HSE06 ΔSCF on r²SCAN+rVV10 geometries predicts that an N atom (in a molecule with no bond to the surface; bonded to 2 C; accepting an H bond from O) of intact adsorbed imidazole on OH-terminated α-cristobalite SiO$_{2}$(101) bearing 4.9 single Si–OH groups per square nanometer (adsorbed at a surface density of 0.61 × 10¹⁴ per cm²) (remark: not checked against measurements) has a core-level N 1s binding-energy shift (relative to N bonded to 2 C in gaseous imidazole) of 0.25 eV.

r²SCAN ΔSCF on r²SCAN+rVV10 geometries gives an N atom (bonded to 2 C and Sn) of intact adsorbed Sn(NMe2)4 on adsorbate-free CoSi$_{2}$(111) cut to expose an intact Si-Co-Si sandwich layer (adsorbed at a surface density of 0.91 × 10¹⁴ per cm²) (remark: not checked against measurements; partly dissociated, with a bond stretched by over 18%; at best metastable, as a reacted form is lower; the hole is probably overscreened in this small cell; a charge-transfer final state, so the main line may lie higher) a core-level N 1s binding-energy shift (relative to N bonded to 2 C and Sn in gaseous Sn(NMe2)4, after adding the adsorbate-free surface's work function) of 0.10 eV and a final-state (screening) part of the N 1s shift (relative to N bonded to 2 C and Sn in gaseous Sn(NMe2)4, after adding the adsorbate-free surface's work function) of -1.75 eV.

RPBE ΔSCF on r²SCAN+rVV10 geometries gives an N atom (bonded to 3 C; one of 2 alike) of intact adsorbed 1,3-dimethylimidazol-2-ylidene on Ru(0001)-(1×1)-H with H in all fcc hollows (adsorbed at a surface density of 0.99 × 10¹⁴ per cm²) (remark: not checked against measurements; at best metastable, as a reacted form is lower; the hole is probably overscreened in this small cell) a core-level N 1s binding-energy shift (relative to N bonded to 3 C in gaseous IMe, after adding the adsorbate-free surface's work function) of -0.20 eV.

r²SCAN ΔSCF on HSE06 geometries gives an N atom (bonded to 3 Si at 1.71 to 1.74 Å; 4.6 Å from the defect's centre; 1.8 Å into the amorphous Si3N4 from the interface) at an O vacancy (charge 0; 1.4 Å into the amorphous SiO2 from the interface) in a stack of SiO$_{2}$/Si$_{3}$N$_{4}$ stack (remark: atoms' shifts narrowly missed their lab check; one small model of the interface; atoms move off their sites) a core-level N 1s binding-energy shift (relative to the mean line inside the amorphous Si3N4 without the defect) of -0.12 eV.

PBEsol ΔSCF on r²SCAN+rVV10 geometries predicts that an N atom (bonded to 2 C and Si, and to Ti of the surface) of intact adsorbed SiMe2(NMe2)2 on bare C54-phase TiSi$_{2}$(001) (adsorbed at a surface density of 0.64 × 10¹⁴ per cm²) (remark: not checked against measurements; the thin slab distorts; the surface is metastable, as it has a lower form; the hole is probably overscreened in this small cell) has a core-level N 1s binding-energy shift (relative to N bonded to 2 C and Si in gaseous SiMe2(NMe2)2, after adding the adsorbate-free surface's work function) of 0.04 eV.

HSE06 ΔSCF on r²SCAN geometries gives the boron-hydrogen pair (B$_{Ga}$–H$_{i}$) in gallium(III) nitride (charge +1, atom: N with 1 H at 1.01 Å and 3 Ga at 1.94 to 1.95 Å, 1.0 Å from the defect) (remark: such values missed their lab check) a core-level N 1s binding-energy shift (relative to the perfect crystal) of 1.05 eV.

r²SCAN ΔSCF on r²SCAN+rVV10 geometries gives an N atom (bonded to 2 C and Sn; N-C 1.44 to 1.46 Å, N-Sn 2.06 Å; one of 2 alike) of intact adsorbed Sn(NMe2)4 on bare Si(100) slab with p(2×2) dimer buckling (adsorbed at a surface density of 0.85 × 10¹⁴ per cm²) (remark: not checked against measurements; at best metastable, as a reacted form is lower) a core-level N 1s binding-energy shift (relative to N bonded to 2 C and Sn in gaseous Sn(NMe2)4) of -0.32 eV, an initial-state part of the N 1s shift (relative to N bonded to 2 C and Sn in gaseous Sn(NMe2)4) of 1.69 eV and a final-state (screening) part of the N 1s shift (relative to N bonded to 2 C and Sn in gaseous Sn(NMe2)4) of -2.01 eV.

HSE06 ΔSCF on r²SCAN geometries gives Si on B's site next to a vacancy of N in BN (F-43m) (charge -2, atom: N with 3 B at 1.52 to 1.53 Å and 1 Si at 2.04 Å, 2.0 Å from the defect) (remark: such values missed their lab check) a core-level N 1s binding-energy shift (relative to the perfect crystal) of -2.42 eV.

PBEsol ΔSCF on r²SCAN geometries predicts that the nitrogen-tin pair (N$_{O}$–Sn$_{Ga}$) in IGZO (P2/m, No. 10) (Ga and Zn ordered in rows, charge 0, on the O site with 2 Ga at 1.88 to 2.15 Å and 2 Zn at 1.97 Å, atom: N with 1 Ga at 1.88 Å, 2 Zn at 1.95 to 1.96 Å and 1 Sn at 2.06 Å, part of the defect) (remark: such values missed their lab check) has a core-level N 1s binding-energy shift (relative to N on O's site at charge -1) of 0.72 eV.

r²SCAN ΔSCF on r²SCAN+rVV10 geometries predicts that an N atom (bonded to H and 2 Si, and to Zr of the surface; donating an H bond to O) of intact adsorbed SiMe3(NHSiMe3) on clean m-ZrO$_{2}$(-111) (adsorbed at a surface density of 0.75 × 10¹⁴ per cm²) (remark: not checked against measurements; at best metastable, as a reacted form is lower) has a core-level N 1s binding-energy shift (relative to N bonded to H and 2 Si in gaseous SiMe3(NHSiMe3)) of 0.17 eV, an initial-state part of the N 1s shift (relative to N bonded to H and 2 Si in gaseous SiMe3(NHSiMe3)) of 1.52 eV and a final-state (screening) part of the N 1s shift (relative to N bonded to H and 2 Si in gaseous SiMe3(NHSiMe3)) of -1.35 eV.

PBEsol ΔSCF on r²SCAN+rVV10 geometries predicts that an N atom (in C7H14HfN3; bonded to H, N and Hf; accepting an H bond from N) of the adsorbed product of the step N-Hf(C5H5)(NMe2)2* + N2H4 → N-Hf(C5H5)(NMe2)(NHNH2)* + HNMe2 (earlier: HfCp(NMe2)3 binds at N-H and loses NMe2 as HNMe2) on β-Si$_{3}$N$_{4}$ (0001) facet functionalized with NH$_{2}$ at 6.0/nm² and NH at 6.0/nm² (adsorbed at a surface density of 0.67 × 10¹⁴ per cm²) (remark: not checked against measurements; the product may have lower forms) has a core-level N 1s binding-energy shift (relative to N bonded to 2 H and N in gaseous N2H4) of -3.09 eV.

PBEsol ΔSCF on r²SCAN+rVV10 geometries predicts that an N atom (bonded to H, N and C) of intact adsorbed benzotriazole on NiAl(110) (clean surface) (adsorbed at a surface density of 1.08 × 10¹⁴ per cm²) (remark: not checked against measurements) has a core-level N 1s binding-energy shift (relative to N bonded to H, C and N in gaseous benzotriazole, after adding the adsorbate-free surface's work function) of -1.06 eV.

r²SCAN ΔSCF on r²SCAN+rVV10 geometries gives an N atom (bonded to 2 H and C, and to Hf of the surface) of intact adsorbed BuNH2 on non-crystalline HfO$_{2}$ carrying 6.7 OH per nm² of surface (adsorbed at a surface density of 0.84 × 10¹⁴ per cm²) (remark: not checked against measurements; one small patch, and a learned potential made the glass) a core-level N 1s binding-energy shift (relative to N bonded to 2 H and C in gaseous BuNH2) of -0.24 eV, an initial-state part of the N 1s shift (relative to N bonded to 2 H and C in gaseous BuNH2) of 1.35 eV and a final-state (screening) part of the N 1s shift (relative to N bonded to 2 H and C in gaseous BuNH2) of -1.59 eV.

r²SCAN ΔSCF on HSE06 geometries predicts that an N atom (bonded to 1 Si at 1.90 Å and 3 Ga at 1.97 to 2.12 Å; 5.1 Å from the defect's centre; 0.6 Å into the Al0.25Ga0.75N from the interface at the N face (000-1) of Al0.25Ga0.75N) at an N vacancy (charge +1; 1.4 Å into the amorphous Si3N4 from the interface at the N face (000-1) of Al0.25Ga0.75N) in a stack of Si$_{3}$N$_{4}$ on the polar planes of Al$_{0.25}$Ga$_{0.75}$N (remark: atoms' shifts narrowly missed their lab check; one small model of the interface; atoms move off their sites) has a core-level N 1s binding-energy shift (relative to the mean line inside the Al0.25Ga0.75N without the defect) of 0.96 eV.

r²SCAN ΔSCF gives N on S's site next to a vacancy of S in 2H-MoS2 (P63/mmc) (2H polytype, at the measured lattice, charge +1, atom: N with 3 Mo at 1.93 Å, part of the defect) (remark: such values missed their lab check) a core-level N 1s binding-energy shift (relative to N on S's site at charge -1) of 2.21 eV, an initial-state part of the N 1s shift (relative to N on S's site at charge -1) of 2.03 eV and a final-state (screening) part of the N 1s shift (relative to N on S's site at charge -1) of 0.18 eV.

r²SCAN ΔSCF on HSE06 geometries predicts that an N atom (bonded to 4 Ga at 1.95 to 2.00 Å; 1.6 Å into the GaN from the interface) in a stack of Si$_{3}$N$_{4}$/GaN(1-100) (remark: atoms' shifts narrowly missed their lab check; one small model of the interface) has a core-level N 1s binding-energy shift (relative to the mean line inside the GaN) of -0.05 eV.